DFT results

Within r²SCAN+D3(BJ), SrCa3S2Cl4 (space group Pm) is found to have an energy of formation of -2.7 eV/atom.
Within TM, Cl substituting for C (next to 4 Hf, 1 Nb and 1 Ta) in Hf2TaNbC4 (space group I4/mmm) (1 in 16) is found to have a density of states within about 0.4 eV of the Fermi level of 0.275 states/eV per atom.
Within SCAN+rVV10, Pd12SnBiAs2 (space group P2/m) is found to have a density of states within about 0.4 eV of the Fermi level of 0.536 states/eV per atom.
The (010) surface of Nb3As2P (space group Imm2) (15.2 Å film) was studied in r2SCAN meta-GGA, where its mean distance to the nearest neighbour equals 2.542 Å, its distance between the film's outermost nuclei equals 13.90 Å and its shortest distance between two atoms equals 2.408 Å.
Within HISS, Ir2In3 (space group P-3m1) is found to have a calculated band gap of 0.0 eV.
Al(Mg)^{0} in MgNi2Al (space group Fm-3m) (32-atom cell, from the pure elements) was studied in DFT (PBEsol), where its defect formation energy equals -1.2 eV.
Within PBEsol+SOC, the (10-10) surface plane of CoAgAl2 (space group P-3m1) (9.8 Å film) (remark: doubtful: it includes the strain energy of another functional's geometry) is found to have a surface energy of 1.1 J/m2.
Within HSE06 hybrid DFT, AgCuF6 (space group R-3) is found to have a hole mass (harmonic mean over directions) of 0.921 m_e and a largest spin moment on one atom of 1.237 μB.
Bi(Sn) in La3Y2Sn3 (space group P63/mcm) (1 in 12) was studied in HSE06 hybrid DFT, where its density of states within about 0.4 eV of the Fermi level equals 0.696 states/eV per atom.
Within EAM (force field), Cu2Pt3Ag4 (space group Imm2) is found to have a volume of 15 Å³/atom.
Within HSE06 hybrid DFT, Ga substituting for Cd (site 3 of 3) in MgCd3Zn4O8 (space group Pm) (1 in 6) is found to have a calculated widest gap near the Fermi level of 1.569 eV and a calculated gap between filled and empty levels of 0.000 eV.
V3Zn2N (space group P4132) was studied in r2SCAN meta-GGA, where its volume equals 12 Å³/atom.